* orthorhombic Ag₂BaTe₂(010) surface (Pnma), 6.9 Å film: DFT-PBEsol CBM depth below vacuum 3.19 eV
* In3Ga2As4Sb (R3m), (11-20) surface, 4.2 Å film: DFT-PBEsol CBM depth below vacuum 3.74 eV
* orthorhombic Zn₃Cd₂S₄Se(100) surface (Imm2), 7.9 Å film: DFT-r2SCAN CBM depth below vacuum 3.81 eV
* CaSr₂I₆, neutral Sr vacancy (VSr) in a sheet, 45-atom cell: DFT-r2SCAN CBM depth below vacuum 6.45 eV
* tetragonal GaIn₄NAs₄(100) surface (I4̄), 4.5 Å film: DFT (LDA) CBM depth below vacuum 4.56 eV
* monoclinic Ca₂MgWO₆ (calcium magnesium tungstate) (P2₁/c), (010) facet, 8.3 Å film: HISS+SOC CBM depth below vacuum 2.92 eV
* monoclinic HgK₂Te₂(010) surface (C2/m), 3.5 Å film: DFT (LDA) CBM depth below vacuum 3.06 eV
* rhombohedral PbHgO₃(112̄0) surface (R3̄), 8.7 Å film: MS1 CBM depth below vacuum 6.28 eV